- tetragonal Hg2STe in P4/mmm, at 3 GPa: r2SCAN density of states N(E) averaged over approximately EF ± 0.2 eV 0.389 states/eV per atom, average Fermi velocity 7.296 10⁵ m/s
- tetragonal NiCoSi4 in P4/mmm: PBEsol density of states N(E) averaged over approximately EF ± 0.2 eV 0.196 states/eV per atom
- Co3Fe in Pm-3m: PBE density of states N(E) averaged over approximately EF ± 0.2 eV 1.007 states/eV per atom, average Fermi velocity 3.429 10⁵ m/s, spin polarization around the Fermi energy -62.64 %, largest local magnetic moment (spin contribution) 2.552 Bohr magnetons
- orthorhombic VTiGe2Si2 in F222, +3.38% shear strain between [001] and [100]: LDA density of states N(E) averaged over approximately EF ± 0.2 eV 0.356 states/eV per atom